DFT (PBE) predicts that SnSi$_5$C$_4$Ge$_2$ (P3m1) (+3% biaxial strain in the (10-10) plane, other dimensions held) has a mean distance to the nearest neighbour of 2.023 Å, a shortest distance from Ge to its first shell of neighbours of 2.309 Å and a longest distance from Ge to its first shell of neighbours of 2.486 Å.
DFT (PBE) gives Cd$_4$SSe$_2$Te (Pm) (+0.75% uniaxial strain along [010]) an energy relative to the unstrained cell of 0.148 meV/atom and a uniaxial stress, positive in tension of 0.301 GPa.
WC gives AlIn$_7$As$_8$ (Pmm2) a volume of 28.0 Å³/atom.
r2SCAN meta-GGA gives MoHfGaAlO$_8$ (Cm) (+2.4% biaxial strain in the (010) plane) a longest distance from Mo to its first shell of neighbours of 2.234 Å and a strain normal to the (010) plane of -1.449 %.
revPBE gives a 2D sheet of GeSSe (on the lattice of SnSSe) (remark: without LO-TO splitting) a highest zone-center phonon frequency of 306 cm-1.
GLLB-SC gives Ti$_2$ZrPb$_3$O$_9$ (Pmm2) (+1% biaxial strain in the (010) plane) a computed band gap of 3.67 eV.
DFT (PBEsol) gives Ni$_4$CoSi$_{10}$ (Immm) (-2% biaxial strain in the (100) plane) a density of states within about 0.4 eV of the Fermi level of 0.212 states/eV per atom, an energy relative to the unstrained cell of 9.089 meV/atom and a mean in-plane stress, positive in tension of -5.884 GPa.
DFT (PBEsol) gives La2O3 (P6/mmm) (started as P-62m) (remark: doubtful: it includes the strain energy of another functional's geometry) an energy relative to the P-3m1 structure of 247.3 meV/atom.